crystal  symmetry  method  remark  ΔEf [eV atom⁻¹]
ordered Cd0.5Zn0.5S0.5Se0.5  P3m1  DFT (PBEsol)  -  -0.7
Ca3SnS4  P4/mmm  rev-vdW-DF2  -  -1.9
AlLaZnIn2  I4mm  vdW-DF3-opt1  -  -0.4
CaIn3  Pm-3m  MACE-MPA-0 (machine-learned potential)  -  -0.3
GaAl2B2As5  R3m  MACE-MPA-0 (machine-learned potential)  -  0.0
KBaBiI6  P312  DFT-LDA  -  -1.4
TiVSi  P4/nmm  RPA@r2SCAN  -  -0.6
HfCu4Au  F-43m  vdW-DF-C09  -  -0.3
TiCu2Ga  F-43m  HSE06 hybrid DFT  -  -0.2
TaRh2In  Fm-3m  r2SCAN meta-GGA  -  -0.5
Ba2Ag5AsSe5S  Cm  HSE06 hybrid DFT  doubtful: it includes the strain energy of another functional's geometry  -0.7
AuAlS2  Pccm  DFT-LDA  -  -0.7
AgNi2Sn  P4/mmm  r2SCAN meta-GGA  -  0.1
ordered AuSI0.25Br0.75  P1  HSE06+D3(BJ)  -  -0.2
CuAu2BiIn  P3m1  HSE06 hybrid DFT  -  0.0
ordered Ga0.75Al0.25P0.25Sb0.75  Cm  DFT (PBEsol)  -  -0.2
AgSnCl3  P1  WC  -  -0.8
ordered Ba0.5Sr0.5ZnSn  P-3m1  PET-OMat-S (machine-learned potential)  -  -0.5
LaSH  P-6m2  DFT-LDA  -  -1.7
ordered In0.25Ga0.25Al0.5P0.75As0.25  Cm  DFT (PBEsol)  -  -0.4
LuMgNO  P4/mmm  vdW-DF2  doubtful: it includes the strain energy of another functional's geometry  -2.4
BaMgAg2Si  I-4m2  HSE06 hybrid DFT  -  -0.2
Zr6HfAl  P-6m2  r2SCAN meta-GGA  -  -0.1
CdSiN2  I-42d  PET-OMat-S (machine-learned potential)  -  -0.6
YNi4In  F-43m  PET-OMat-S (machine-learned potential)  -  -0.4
LuInTe2  R3m  WC  doubtful: it includes the strain energy of another functional's geometry  -0.8
CdAl4Sb4Te  R3m  r2SCAN meta-GGA  -  -0.3
Pd2SiGeS6  Cm  rVV10  -  -0.5
Be2Zn3S2Se3  R3m  SOGGA  -  -0.7
LiScS2  P-3m1  r2SCAN meta-GGA  -  -2.0
ordered YOBr0.5I0.5  P4mm  DFT-LDA  -  -3.2
Ta2HfSi6  C222  DFT-LDA  -  -0.6